Calculated properties

Within harmonic transition-state theory on r²SCAN+rVV10//rev-vdW-DF2, the elementary step cyclo[C(C)CHCHC(CC)CHCH]* + O* -> cyclo[C(C)CCHC(CC)CHCH]* + OH* on the Ru(0001) surface (remark: the same calculation in rev-vdW-DF2 missed its lab check on barriers; the barrier may be too low, as DFT didn't follow the whole path) is found to have a log10 of the forward rate constant in s⁻¹ (200 °C, per site at unit coverages) of -8.0, a log10 of the forward rate constant in s⁻¹ (300 °C, per site at unit coverages) of -4.2, a log10 of the forward rate constant in s⁻¹ (400 °C, per site at unit coverages) of -1.5 and a log10 of the backward rate constant in s⁻¹ (300 °C, per site at unit coverages) of 4.6.

Within harmonic transition-state theory on RPBE//rev-vdW-DF2, MoOCl$_4$* + Zn* → MoOCl$_3$* + ZnCl* on Mo(110) (remark: only an estimate, as no saddle converged) is found to have a log10 of the forward rate constant in s⁻¹ (200 °C, per site at unit coverages) of 10.5, a log10 of the forward rate constant in s⁻¹ (300 °C, per site at unit coverages) of 10.8, a log10 of the forward rate constant in s⁻¹ (400 °C, per site at unit coverages) of 11.0 and a log10 of the backward rate constant in s⁻¹ (300 °C, per site at unit coverages) of 7.4.